Calculated properties

| compound | space group | system | theory | remark | result |
|---|---|---|---|---|---|
| Nb2MoN3 | P-6m2 | Nb(Mo) (q = 0), 24-atom simulation cell, with respect to the elemental phases | MACE-MPA-0 (machine-learned potential) | - | energy of formation -1.22 eV |
| InGa3P4 (11-20) | P3m1 | 7.9 Å thick | HSE06@PBE | - | computed band gap Eg 2.39 eV |
| CoCu (10-10) | P63/mmc | 8.5 Å thick | DFT (PBEsol) | - | magnetic moment per atom 0.83 μB/atom |
| Si2CGe | P3m1 | Sb(Si) (3-fold site), 1 out of 18 | DFT (PBE) | - | a-axis lattice constant 3.525 Å; unit cell dimension c 5.950 Å; mean dopant-site bond length (CN = 3) 2.514 Å; volume change per atom 3.588 % |
| RhCo (100) | Pmmn | 5.2 Å thick | DFT-LDA | - | average nearest-neighbor distance 2.397 Å; film thickness measured between the outermost atomic centers 3.849 Å; minimum interatomic distance 2.374 Å |
| SiSn | Cm | In(Si) (site 5 of 5), 1 out of 15 | r2SCAN meta-GGA | doubtful | substitution energy 0.23 eV |
| Al5InGa2N6As2 | Imm2 | - | PET-OMat-S (machine-learned potential) | - | polycrystalline P-wave velocity 6.576 km s⁻¹; transverse wave speed cT in a polycrystalline solid 3.611 km s⁻¹; θD^el 495.5 K |
| Mo3CrN4 | P-6m2 | - | DFT (PBE) | doubtful | elastic tensor component C33 765.7 GPa; elastic tensor component C44 199.3 GPa; Poisson's ratio from the Hill-averaged bulk and shear moduli 0.248; polycrystalline P-wave velocity 8.546 km s⁻¹; transverse wave speed cT in a polycrystalline solid 4.947 km s⁻¹; θD^el 768.9 K |